formula, space group, system, theory, remark, result
monoclinic BiTlAlAsTe4, "P2/m, no. 10", -, DFT (LDA), doubtful: the cell and its end members may not have kept one structure, "E_mix (ref. Tl2BiAsTe4 and Al2BiAsTe4, both P2/m) 56.35 meV atom⁻¹"
orthorhombic CoB, "Cmcm, no. 63", [010]–[100] shear strain: +1.12%, DFT (r2SCAN), -, ⟨d_NN⟩ 1.943 Å; minimum distance from B to its nearest neighbors 1.834 Å; distance from B to its farthest first-shell neighbor 2.126 Å